First-principles data

| Formula | Space group | System | experiment | Method | Remark | B0 [GPa] |
|---|---|---|---|---|---|---|
| WCo₄ | I4/m | - | - | GGA-PBEsol | - | 265 |
| SiGeO₄ | I-4 | - | - | vdW-DF2 | - | 30 |
| Ag7Cd | Fmmm | on the lattice of Ag7In | - | r²SCAN | - | 93 |
| BaYPb | I4/mmm | - | - | PET-MAD-S 1.6 (machine-learned potential) | - | 33 |
| MgIn₂Se₂Te₂ | C2 | - | - | r²SCAN | - | 28 |
| Ba₄Cu₈SnBiAs₆ | I-42m | - | - | PET-OMat-S (machine-learned potential) | - | 63 |
| TiSeS4 | P2/m | on the lattice of ZrSeS4 | - | PET-OMAD-S+D3(BJ) (machine-learned potential) | - | 21 |
| HfCrCN | P3m1 | - | - | MACE-MPA-0 (machine-learned potential) | not the ground state | 211 |
| PdPt₂Ni₈ | C2/m | - | - | EAM (force field) | - | 192 |
| Ba₂CaO₃ | P-3m1 | - | - | SevenNet-0+D3(BJ) (machine-learned potential) | - | 73 |
| Mg₂Zn₂Se₃Te | C2 | - | - | PET-OMAD-S (machine-learned potential) | - | 49 |
| Mn₃Pt₂Pd₅ | P4/mmm | - | - | PET-OMat-S (machine-learned potential) | - | 91 |
| fcc Ar | Fm-3m | - | bulk modulus = 2.67 GPa (solid) | DFT-LDA | - | 7 |
| HfTaNb | P3m1 | - | - | MACE-MPA-0 (machine-learned potential) | - | 140 |
| La₅As₄Sb | Immm | - | - | PET-OMat-S (machine-learned potential) | - | 61 |
| Ti₅Se₄ | I4/m | - | - | CHGNet 0.3.0 (machine-learned potential) | - | 78 |